Crystal  Symmetry  System  Functional  Result
ordered ZnSn$_{0.5}$Si$_{0.5}$O$_{3}$  R-3  -  DFT (PBEsol)  volume per atom 10.3 A^3/atom
TiSi  -  (100) film, about 10 Å thick, with Cu for the outermost Si  DFT (PBE)  work function 3.07 eV
MgCdZn$_{4}$O$_{6}$  P3m1  S$_{\mathrm{O}}$ (site 3 of 6), 1/18 substitution  DFT-LDA  substitution energy 2.46 eV
ordered Ge$_{0.2}$Si$_{0.8}$  R3m  neutral V$_{\mathrm{Ge}}$ (site 2 of 2), in the silicon-rich limit, using a cell of 30 atoms  DFT (PBEsol)  E$_{form}$ 3.35 eV